(11-20)-oriented Hg2Zn3Te5 surface in R3m, #160, 4.4 Å thick layer by r2SCAN meta-GGA -> ionization energy 5.48 eV